{"formula": "TiVSn₂S₈", "sg": "P2/m", "xc": "rev-vdW-DF2", "formation energy [eV per atom]": -0.79}
{"formula": "HfRh6Ga", "sg": "P4/mmm", "xc": "PBEsol", "formation energy [eV per atom]": -0.52}
{"formula": "NiV₂S₆", "sg": "C2/m", "xc": "rev-vdW-DF2", "formation energy [eV per atom]": -0.80}
{"formula": "C₁₀H₈As₃O₆V", "sg": "C2", "xc": "PBEsol", "remark": "doubtful: it includes the strain energy of another functional's geometry", "formation energy [eV per atom]": -0.16}
{"formula": "NbPt₇", "sg": "Fm-3m", "xc": "PBEsol", "formation energy [eV per atom]": -0.30}
{"formula": "Fe3CoPtNi7", "sg": "Pmmm", "xc": "HSE06", "formation energy [eV per atom]": -0.31}
{"formula": "NaLiPb2Cl6", "sg": "R3", "xc": "MACE-MPA-0 (machine-learned potential)", "formation energy [eV per atom]": -1.53}
{"formula": "B₄NPAs₂", "sg": "P-4m2", "xc": "WC", "formation energy [eV per atom]": -0.11}
{"formula": "B₅P₂AsSb₂", "sg": "Imm2", "xc": "r2SCAN", "formation energy [eV per atom]": 0.03}
{"formula": "C₂CuN₂Se₂", "sg": "C2/m", "xc": "HSE06+D3(BJ)", "formation energy [eV per atom]": 0.50}
{"formula": "LaSc3As4", "sg": "Cmmm", "xc": "PBEsol", "formation energy [eV per atom]": -1.38}
{"formula": "CuCoSnSe₄", "sg": "Imma", "xc": "AM05", "remark": "doubtful: it includes the strain energy of another functional's geometry", "formation energy [eV per atom]": -0.29}
{"formula": "C₄H₆S", "sg": "C2/c", "xc": "LAK", "remark": "doubtful: it includes the strain energy of another functional's geometry", "formation energy [eV per atom]": -0.05}
{"formula": "tantalum disulfide", "sg": "R-3m", "xc": "SevenNet-l3i5 (machine-learned potential)", "remark": "doubtful: it includes the strain energy of another functional's geometry", "formation energy [eV per atom]": -1.02, "experiment": "TaS2 (phase not stated): formation enthalpy = -1.223 eV/atom (298.15 K)"}
{"formula": "BaAg₂SiSe₄", "sg": "I-42m", "xc": "PBEsol", "formation energy [eV per atom]": -0.75}
{"formula": "CaTlO₆I", "sg": "P312", "xc": "PBEsol", "formation energy [eV per atom]": -1.22}
{"formula": "BaLuO₆I", "sg": "P312", "xc": "PBEsol", "remark": "doubtful", "formation energy [eV per atom]": -2.06}
{"formula": "KPbGeO3F", "sg": "P-6m2", "xc": "HSE06", "formation energy [eV per atom]": -1.59}
{"formula": "ordered Sc₃Zn₀.₅Hg₀.₅N", "sg": "R32", "xc": "r2SCAN", "formation energy [eV per atom]": -1.19}
{"formula": "ordered Zr₀.₈Ti₀.₂O", "sg": "C2/m", "xc": "r2SCAN", "formation energy [eV per atom]": -2.73}
{"formula": "Mn4Se2STe", "sg": "I-42m", "xc": "r2SCAN", "remark": "not the ground state; doubtful", "formation energy [eV per atom]": -0.83}
{"formula": "Li₂HgSiS₂Se₂", "sg": "Fmm2", "xc": "PET-OMat-S+D3(BJ) (machine-learned potential)", "formation energy [eV per atom]": -0.84}
{"formula": "ordered Hf₀.₅Ti₀.₅TaSi₂", "sg": "Pmmm", "xc": "rMS-RPBEl", "remark": "doubtful: it includes the strain energy of another functional's geometry", "formation energy [eV per atom]": -0.33}
{"formula": "Ba2ScAuS6", "sg": "Fm-3m", "xc": "r2SCAN", "formation energy [eV per atom]": -1.30}
{"formula": "SnGeAs4Te8", "sg": "C2/m", "xc": "SCAN", "remark": "doubtful: it includes the strain energy of another functional's geometry", "formation energy [eV per atom]": -0.02}
{"formula": "Sr₂BiSbO₂Te₃", "sg": "Cm", "xc": "r²SCAN+rVV10", "remark": "doubtful: it includes the strain energy of another functional's geometry", "formation energy [eV per atom]": -1.55}
{"formula": "Co₂NiCu₃Sn₂", "sg": "Pm", "xc": "SOGGA11", "remark": "doubtful: it includes the strain energy of another functional's geometry", "formation energy [eV per atom]": 0.02}
{"formula": "Ga3Al5N7Sb", "sg": "P3m1", "xc": "LDA", "remark": "doubtful: it includes the strain energy of another functional's geometry", "formation energy [eV per atom]": -1.06}
{"formula": "Pb₂Cd₃S₃Se₂", "sg": "R3m", "xc": "PBEsol", "formation energy [eV per atom]": -0.46}
{"formula": "InAlGe2O7", "sg": "C2/m", "xc": "r2SCAN", "remark": "doubtful: it includes the strain energy of another functional's geometry", "formation energy [eV per atom]": -2.17}
{"formula": "Cu₄ZrSnS₆", "sg": "Cm", "xc": "PBEsol", "formation energy [eV per atom]": -0.59}
{"formula": "Pb₂AgCuS₂F₂", "sg": "P-4m2", "xc": "r2SCAN", "formation energy [eV per atom]": -1.16}